{"compound": "clean W(110) surface", "system": "reaction [C2H3O2]* + AlMe2(OiPr) → Me* + [C2H3O2]AlMe(OiPr)* (AlMe2(OiPr) = isopropoxodimethylaluminium) at a full inhibitor layer of acetic acid (bound by AcOH → C2H3O2* + ½ H2; 7.4 per nm²), less one molecule per cell,, 1.48 nm² supercell", "method": "r2SCAN+rVV10", "Bader atomic charge of the W atom taking part in the reaction, at the transition state [e]": 0.10, "Bader atomic charge of the O atom taking part in the reaction, at the transition state [e]": -1.34, "Bader atomic charge of the Al atom taking part in the reaction, at the transition state [e]": 2.52, "Bader atomic charge of the C atom taking part in the reaction, at the transition state [e]": -0.57}